formula, space group, case, functional, remark, surface energy [J m-2], expt.
Au3Bi (100), "Pmmn, #59", d_slab = 9.1 Å, DFT (PBE), doubtful: it includes the strain energy of another functional's geometry, 0.59, -
rock-salt calcium oxide (001), "Fm-3m, #225", d_slab = 7.2 Å, SevenNet-0 (machine-learned potential), -, 0.62, CaO (Fm-3m): mean surface energy 1.31 J/m² (heat of solution)
MgPb, Pmma, "(001) surface, 16.0 Å film", DFT (PBEsol), -, 0.48, -
LuAlO3 (LuAP), "R3c, #161", "(11-20) slab, d_slab = 7.9 Å", PBE+D4, doubtful: it includes the strain energy of another functional's geometry, 1.62, -
GeSiO4, C2/m, "(100) surface, 8.7 Å film", rigid-ion Morse (force field), -, 1.46, -
FeSb2 (iron diantimonide), "Pnnm, #58", "(001) slab, d_slab = 7.8 Å", DFT-LDA, doubtful, 1.43, -
PdNi2 (10-10), "P-3m1, #164", d_slab = 11.4 Å, revPBE, doubtful: it includes the strain energy of another functional's geometry, 1.56, -
TiVSi4 (010), "Amm2, #38", d_slab = 5.2 Å, BLYP, doubtful: it includes the strain energy of another functional's geometry, 1.33, -
PdAuSn8 (010), "C222, #21", d_slab = 11.5 Å, DFT (PBEsol), -, 0.46, -
Hf2CrN3 (10-10), "P-3m1, #164", d_slab = 5.5 Å, DFT (PBE), -, 2.30, -
Pt2Pd3 (001), "Immm, #71", d_slab = 20.9 Å, EAM (force field), -, 1.76, -
NbP (niobium phosphide), "I41md, #109", "(110) slab, d_slab = 3.5 Å", PW91, doubtful: it includes the strain energy of another functional's geometry, 2.07, -